1. orthorhombic erbium palladium phosphide (ErPdP) [Pnma], (0 0 1) surface, terminated by Pd over P: r2SCAN meta-GGA shift of the outer Pd atoms toward the vacuum, relative to the slab midplane -0.27 Å
2. orthorhombic bismuth copper palladium selenide (BiCuPdSe3) [P2_12_12_1], Bi antisite on the Pd site: r2SCAN with HSE06 band edges unpaired-spin count for q = 0 1, unpaired-spin count for q = -1 0.00
3. MoBe12 [I4/mmm], (110) surface, ending in half a plane of Be over 2 Be and 2 Be: r2SCAN meta-GGA E_surf 2.50 J m⁻²
4. tetragonal YZn12 intermetallic [I4/mmm], (1 0 1) surface, terminated by Zn over 4 Zn and, on the other side, terminated by Zn over YZn4: r2SCAN meta-GGA avg. surface energy γs 1.07 J m⁻², mean tensile surface stress τ (in-plane average) 0.7 N/m
5. monoclinic Zn2Sn2SbAs3(0 0 1) slab [C2], terminated by Sb over Zn and, on the other side, terminated by Zn over As: r2SCAN+rVV10 avg. surface energy γs 0.82 J m⁻², mean tensile surface stress τ (in-plane average) 1.4 N/m
6. cubic ordered GaAs0.25P0.75 [P-43m], As vacancy, growth conditions giving the lowest defect formation energy: r2SCAN with HSE06 band edges (remark: further charges may be stable) defect formation energy E^f for a mid-gap Fermi level 2.88 eV
7. monoclinic barium iron indium oxide (BaFe4InO7) [P2_1], (0 0 1) surface, terminated by Fe over O, from the bulk band edges: r2SCAN+U CBM depth below vacuum 3.88 eV
8. sulvanite Cu3NbS4 [P-43m], Ti on Nb's site, in the growth that favours it most: r2SCAN with HSE06 band edges defect formation energy E^f for a mid-gap Fermi level -0.30 eV